Calculated properties

compound, space group, case, theory, remark, result, experiment
YAg, Cmcm, on the lattice of CaAg, PBE, -, density of electronic states g(E) within roughly 0.2 eV on either side of the Fermi level 1.126 states/eV per atom; average band velocity magnitude at E_F 3.069 10⁵ m/s, -
Hf2ZrC2Si, "P3m1, trigonal", -3.6% biaxial strain in the (0001) plane, RPBE+SOC, -, density of electronic states g(E) within roughly 0.2 eV on either side of the Fermi level 0.257 states/eV per atom, -
BiAlCo2, "P2_1, monoclinic", +0.5% uniaxial strain along [010], PBE, doubtful, density of electronic states g(E) within roughly 0.2 eV on either side of the Fermi level 0.597 states/eV per atom, -
CoPd2NiGe4, Pm, -, r2SCAN+rVV10, -, density of electronic states g(E) within roughly 0.2 eV on either side of the Fermi level 0.311 states/eV per atom, -
TaTi2VSi4, Pmm2, on the lattice of HfTi2VSi4, revTPSS, -, density of electronic states g(E) within roughly 0.2 eV on either side of the Fermi level 0.609 states/eV per atom, -
Al6Co2Pt, "Immm, orthorhombic", on the lattice of PtCo2Si6, PBEsol, -, density of electronic states g(E) within roughly 0.2 eV on either side of the Fermi level 0.528 states/eV per atom, -
ZnGeAl, "P4mm, tetragonal", -, revTPSS, -, density of electronic states g(E) within roughly 0.2 eV on either side of the Fermi level 0.378 states/eV per atom; average band velocity magnitude at E_F 10.19 10⁵ m/s, -
AgAu2Co, "C2/m, monoclinic", "+1.6% uniaxial strain along [100], other dimensions held", PBEsol, -, "density of electronic states g(E) within roughly 0.2 eV on either side of the Fermi level 1.030 states/eV per atom; average band velocity magnitude at E_F 2.770 10⁵ m/s; spin polarisation of the electronic states near the Fermi level -70.42 %; highest spin moment of any atom 1.770 Bohr magnetons; strain energy E_s 2.611 meV atom⁻¹; σ (uniaxial, tension positive) 3.369 GPa", -
SnVS3Se, "P3m1, trigonal", -, LDA, "doubtful: the average over energy may be far from the value at the Fermi level itself, and can even change the other way", density of electronic states g(E) within roughly 0.2 eV on either side of the Fermi level 0.296 states/eV per atom, -
Ni3Cu3Sn2, R-3m, at 5 GPa, PBE, -, density of electronic states g(E) within roughly 0.2 eV on either side of the Fermi level 0.444 states/eV per atom, -
ZrNbCN, P4/mmm, -, PBEsol, -, density of electronic states g(E) within roughly 0.2 eV on either side of the Fermi level 0.358 states/eV per atom; average band velocity magnitude at E_F 7.887 10⁵ m/s, -
ordered EuS0.5Te0.5, "R-3m, rhombohedral", -, WC, doubtful, density of electronic states g(E) within roughly 0.2 eV on either side of the Fermi level 0.697 states/eV per atom; spin polarisation of the electronic states near the Fermi level 82.38 %, -
ordered InP0.25As0.25Sb0.5, "Cm, monoclinic", "+3% biaxial strain in the (001) plane, other dimensions held", PBE+D3(BJ), doubtful, density of electronic states g(E) within roughly 0.2 eV on either side of the Fermi level 0.043 states/eV per atom, -
Pd2Ru3Ge2Si3, "Cmmm, orthorhombic", -, PBEsol, doubtful, density of electronic states g(E) within roughly 0.2 eV on either side of the Fermi level 0.315 states/eV per atom, -
CuNi, "Pm-3m, cubic", -, PBEsol, doubtful, density of electronic states g(E) within roughly 0.2 eV on either side of the Fermi level 1.229 states/eV per atom; spin polarisation of the electronic states near the Fermi level -36.14 %; VRH-averaged elastic modulus E 122.5 GPa; elastic tensor component C11 195.6 GPa; elastic tensor component C12 192.1 GPa; isotropic Poisson ratio (VRH) 0.394, "Cu0.5Ni0.5 (alloy, Fm-3m): Young's modulus = 200 GPa (film, homogeneous annealed foil, (111) texture, in-plane, microtensile test)"
Cd3Pd, "Pm-3m, cubic", -3% uniaxial strain along [001], vdW-DF2, -, "density of electronic states g(E) within roughly 0.2 eV on either side of the Fermi level 0.330 states/eV per atom; average band velocity magnitude at E_F 11.23 10⁵ m/s; strain energy E_s 1.775 meV atom⁻¹; σ (uniaxial, tension positive) -0.535 GPa", -
MoCrN2, "P-3m1, trigonal", -, PBE, -, density of electronic states g(E) within roughly 0.2 eV on either side of the Fermi level 0.645 states/eV per atom; average band velocity magnitude at E_F 4.531 10⁵ m/s, -
AlCu, R-3m, -2% biaxial strain in the (0001) plane, r2SCAN, -, density of electronic states g(E) within roughly 0.2 eV on either side of the Fermi level 0.303 states/eV per atom; average band velocity magnitude at E_F 8.988 10⁵ m/s, -
Ni2FeO3, "P-3m1, trigonal", -, PBE, doubtful, density of electronic states g(E) within roughly 0.2 eV on either side of the Fermi level 0.751 states/eV per atom; spin polarisation of the electronic states near the Fermi level -79.93 %, -
MgCu3O4, P4mm, -, rev-vdW-DF2, -, density of electronic states g(E) within roughly 0.2 eV on either side of the Fermi level 0.348 states/eV per atom, -
TaN, "P6_3/mmc, hexagonal", -, r2SCAN, -, density of electronic states g(E) within roughly 0.2 eV on either side of the Fermi level 0.219 states/eV per atom; average band velocity magnitude at E_F 5.650 10⁵ m/s, -
TiMo3N4, P2/m, -, PBEsol, -, density of electronic states g(E) within roughly 0.2 eV on either side of the Fermi level 0.418 states/eV per atom, -
NbHfC2, "P4/mmm, tetragonal", "+4.5% biaxial strain in the (001) plane, other dimensions held", PBEsol, -, "density of electronic states g(E) within roughly 0.2 eV on either side of the Fermi level 0.314 states/eV per atom; average band velocity magnitude at E_F 6.865 10⁵ m/s; strain energy E_s 92.56 meV atom⁻¹; average in-plane normal stress (+ tensile, − compressive) 25.00 GPa", -
WTaC2, "Pmm2, orthorhombic", -1% biaxial strain in the (001) plane, PBE, -, "density of electronic states g(E) within roughly 0.2 eV on either side of the Fermi level 0.615 states/eV per atom; average band velocity magnitude at E_F 3.629 10⁵ m/s; strain energy E_s 4.998 meV atom⁻¹; average in-plane normal stress (+ tensile, − compressive) -7.532 GPa", -